Computed values

At the DFT (r2SCAN) level, Zr substituting for Si at the coincidence interface of Si-terminated CoSi2(111) with Ta-terminated WC-type TaN(0001) (one solute atom per 0.86 nm², matched at 7:12 surface cells, rotated by 10.9°, TaN strained by -2.2% and -2.2%) (remark: not checked against measurements; an idealized interface, with no sites tried inside the TaN) shows a segregation energy from a substitutional site in bulk CoSi2 (negative if bound) (most stable site) of -1.30 eV.

At the DFT (r2SCAN) level, S substituting for Co at the Σ9 (221)[1-10] symmetric tilt grain boundary in fluorite CoSi2 (substituting on the most compressed Co site, one solute atom per 1.27 nm²) (remark: not checked against measurements) shows a segregation energy from a substitutional site in bulk CoSi2 (negative if bound) of 0.55 eV.

At the DFT (r2SCAN) level, Cu substituting for Co at the coincidence interface of Si-terminated CoSi2(111) with Ru(0001) (substituting on the most compressed Co site, one solute atom per 0.86 nm², matched at 7:13 surface cells, rotated by 5.2°, Ru strained by 2% and 2%) (remark: not checked against measurements; an idealized interface, with no sites tried inside the Ru) shows a segregation energy from a substitutional site in bulk CoSi2 (negative if bound) of 0.08 eV.